DFT results

## monoclinic HgZnGaAs2 (#10)
PET-OMAD-S (machine-learned potential) results
enthalpy of formation: 0.11 eV per atom